perovskite modification of BaTiO3, (110) film, +2% epitaxial strain, Cm phase by GGA-PBEsol (remark: not checked against measurements) → frequency of the lowest optical mode at Γ in the 20-atom cell without LO-TO splitting 86 cm⁻¹, frequency of the highest zone-center optical mode (20 atoms per cell, no LO/TO splitting) 760 cm⁻¹
perovskite SrTiO3 with 1 Ga for Ti and 1 interstitial H in 8 formula units, lowest arrangement found, stress-free, space group P1 by GGA-PBEsol (remark: not checked against measurements) → frequency of the lowest optical mode at Γ in the 41-atom cell without LO-TO splitting 38 cm⁻¹, frequency of the highest zone-center optical mode (41 atoms per cell, no LO/TO splitting) 3301 cm⁻¹
anatase-structured TiO2, P41212 film in (001) orientation, strained +3% along both in-plane directions by GGA-PBEsol (remark: not checked against measurements) → frequency of the lowest optical mode at Γ in the 24-atom cell without LO-TO splitting 45 cm⁻¹, frequency of the highest zone-center optical mode (24 atoms per cell, no LO/TO splitting) 758 cm⁻¹
rock-salt-structured MgO with Mg-site Ca substitution (4 in 16 f.u.), single SQS, zero stress, space group P1 by GGA-PBEsol (remark: not checked against measurements) → frequency of the lowest optical mode at Γ in the 32-atom cell without LO-TO splitting 164 cm⁻¹, frequency of the highest zone-center optical mode (32 atoms per cell, no LO/TO splitting) 620 cm⁻¹
rock-salt-structured MgO with Mg-site Be substitution (4 in 16 f.u.), one quasi-random supercell, (111)-oriented film, 0% epitaxial strain, P1 symmetry by GGA-PBEsol (remark: not checked against measurements; for one orientation of the dopants) → frequency of the lowest optical mode at Γ in the 32-atom cell without LO-TO splitting 168 cm⁻¹, frequency of the highest zone-center optical mode (32 atoms per cell, no LO/TO splitting) 946 cm⁻¹
Ca3Ti2O7 member of the Ruddlesden-Popper homologous series, (001) film at +2% biaxial strain, space group Cmc21 by GGA-PBEsol (remark: not checked against measurements) → frequency of the lowest optical mode at Γ in the 24-atom cell without LO-TO splitting 106 cm⁻¹, frequency of the highest zone-center optical mode (24 atoms per cell, no LO/TO splitting) 765 cm⁻¹
Ba-substituted perovskite SrTiO3 (4 Ba on Sr sites per 8 formula units), one quasi-random cell, (001) film clamped to the lattice of SrRuO3, space group P42mc by GGA-PBEsol (remark: not checked against measurements; for one orientation of the dopants) → frequency of the lowest optical mode at Γ in the 40-atom cell without LO-TO splitting 74 cm⁻¹, frequency of the highest zone-center optical mode (40 atoms per cell, no LO/TO splitting) 805 cm⁻¹
anatase TiO2 with 2 Te for Ti in 8 formula units, one quasi-random cell, stress-free, space group P-1 by GGA-PBEsol (remark: not checked against measurements) → frequency of the lowest optical mode at Γ in the 24-atom cell without LO-TO splitting 56 cm⁻¹, frequency of the highest zone-center optical mode (24 atoms per cell, no LO/TO splitting) 828 cm⁻¹